| Crystal | Space group | System | Functional | Remark | Result |
|---|---|---|---|---|---|
| monoclinic ordered Ta0.375Nb0.625Co | Cm | - | MACE-MPA-0 (machine-learned potential) | - | Hill-averaged shear modulus G_H 56.26 GPa; isotropic Young's modulus in the Voigt–Reuss–Hill (VRH) scheme 155.1 GPa; ω_max(Γ) of the simulation cell 221.2 1/cm; mixing energy relative to TaCo and NbCo in the Cmcm structure 0.577 meV per atom; Poisson's ratio ν_H in the Hill approximation 0.379; aggregate compressional wave velocity V_P 5.191 km/s |
| Mg2ScPd | Cmcm | Ta substituting for Sc, 1 in 6 | PET-MAD-S 1.6 (machine-learned potential) | - | substitution energy 2.08 eV |
| tetragonal Al5CuIr4 | P4/mmm | - | OFR2 | - | density of electronic states g(E) within roughly 0.2 eV on either side of the Fermi level 0.199 states/eV per atom |
| orthorhombic Pt2FeV(100) surface | Pmmn | t_film = 4.3 Å | MVS | doubtful | magnetization M 0.33 μB/atom |
| orthorhombic Cu2GeTeSe2 | Cmc21 | - | r2SCAN meta-GGA | - | mean nearest-neighbour (NN) distance of tellurium for a coordination number of 4 2.612 Å |
| PdIn4 | P4/nbm | (101) surface, 8.5 Å film | DFT-LDA | doubtful: it includes the strain energy of another functional's geometry | surface energy 0.79 J m⁻² |
| monoclinic TiSnO3(010) surface | P21/m | t_film = 3.7 Å | MS1 | - | ionization potential (IP) 6.11 eV |
| rhombohedral Y4C2Te(11-20) surface | R-3m | t_film = 7.4 Å | DFT (PBEsol) | - | electron work function 2.93 eV |
| GaAl4P2Sb3 | Cm | - | DFT (PBEsol) | - | aggregate compressional wave velocity V_P 5.269 km/s; transverse elastic wave velocity in the polycrystal 2.956 km/s; Debye temperature (elastic) 334.1 K |
| orthorhombic PtInAgO4 | Imma | mercury atom occupying a silver lattice site (Hg_Ag), 1 in every 4 substituted | rVV10 | - | computed HOMO-LUMO energy gap ΔE_HL 0.000 eV |
| rhombohedral ZrBi2CaO6 | R3 | - | DFT-LDA | - | computed widest band gap in the vicinity of the Fermi level 3.146 eV; computed HOMO-LUMO energy gap ΔE_HL 3.146 eV |
| rhombohedral SbSeCl | R-3m | nanosheet, thickness 1 layer | r2SCAN+D4 | - | harmonic mean of the directional hole effective masses 0.958 m_0 |
| Mg3ZnAl | C2/m | (110) surface, 12.5 Å film | r2SCAN+D3(BJ) | - | surface energy 0.92 J m⁻² |
| tetragonal Ni4Y2GeAs3 | P-4m2 | - | HSE06 hybrid DFT | - | bulk modulus B 134 GPa |
| monoclinic SO3 | P21/c | copper atom occupying a sulfur lattice site (Cu_S), doped with 12.5% copper | HSE06 hybrid DFT | - | computed widest band gap in the vicinity of the Fermi level 3.808 eV; computed HOMO-LUMO energy gap ΔE_HL 1.226 eV; total spin magnetic moment of the cell 3 μB; highest spin magnetic moment among all atomic sites 1.334 μB |
| CrNiF6 | R-3 | - | SCAN+rVV10 | - | computed widest band gap in the vicinity of the Fermi level 1.791 eV; computed HOMO-LUMO energy gap ΔE_HL 0.301 eV |
| rhombohedral Al2Cu3Pt2 | R3m | - | r2SCAN meta-GGA | - | length of lattice vector a 2.764 Å; c lattice constant 43.36 Å; crystallographic density D_x 11.02 g/cm³; mean distance to the closest neighbouring atom 2.581 Å; minimum atomic pair distance r_min 2.546 Å |
| monoclinic SnZnCs2Te2Se2 | C2 | - | GAM | - | cell volume per atom 39.8 Å3/atom |
| cubic InPtV6 | Pm-3 | neutral indium vacancy (Vac_In), simulation box of 32 atoms | HSE06 hybrid DFT | - | density of electronic states g(E) within roughly 0.4 eV on either side of the Fermi level 0.810 states/eV per atom |
| monoclinic Nb2TaCaO8 | Cm | - | r2SCAN meta-GGA | - | cell volume per atom 14.4 Å3/atom |
| B6P2AsSb3 | P3m1 | neutral B-on-Sb antisite (site 2 of 3), 48-atom cell | HSE06 hybrid DFT | - | computed widest band gap in the vicinity of the Fermi level 0.352 eV; computed HOMO-LUMO energy gap ΔE_HL 0.000 eV |
| GaAl2As3 | P63mc | - | HISS | - | computed widest band gap in the vicinity of the Fermi level 2.172 eV; computed HOMO-LUMO energy gap ΔE_HL 2.172 eV |
| Ti3Al | P63/mmc | Pb substituting for Ti, 1 in 18 | r2SCAN meta-GGA | - | length of lattice vector a 5.817 Å; c lattice constant 4.655 Å; mean dopant-site bond length (CN = 12) 2.939 Å; relative change in volume per atom 1.873 % |
| MnZnGa2 | P4/mmm | Fe substituting for Mn, 1 in 8 | BEEF-vdW | doubtful: it includes the strain energy of another functional's geometry | substitution energy 0.38 eV |
| Ba8Pd3P | R-3m | - | r2SCAN meta-GGA | - | density of electronic states g(E) within roughly 0.4 eV on either side of the Fermi level 0.745 states/eV per atom |
| tetragonal Al3Ni2Pd(101) surface | P4/mmm | t_film = 13.8 Å | HISS | - | density of electronic states g(E) within roughly 0.2 eV on either side of the Fermi level 0.293 states/eV per atom |
| orthorhombic Al4CuRh3 | Pmmm | neutral rhodium antisite on the aluminum site (Rh_Al) (next to 8 Rh), simulation box of 32 atoms | DFT (PBEsol) | - | density of electronic states g(E) within roughly 0.4 eV on either side of the Fermi level 0.451 states/eV per atom |
| monoclinic CoCl3 | C2/m | nanosheet, 2 layers thick | rVV10 | - | energy of cleavage 0.31 J m⁻² |
| SrZnBiSb | I4/mmm | - | r2SCAN meta-GGA | - | computed electronic band gap 0.00 eV |
| tetragonal CrMoNb6(100) surface | I4/mmm | t_film = 9.0 Å | HSE06 hybrid DFT | doubtful: the cells may be in different spin or electronic states, so their differences needn't come from the stated change | density of electronic states g(E) within roughly 0.2 eV on either side of the Fermi level 0.728 states/eV per atom |
| tetragonal TiSiO4 | P-421m | - | HSE06 hybrid DFT | - | heat of formation -2.90 eV per atom |
| triclinic Ti4Al8Mg4SO23 | P1 | - | HSE06 hybrid DFT | - | length of lattice vector a 7.181 Å; lattice parameter b 7.333 Å; c lattice constant 7.343 Å |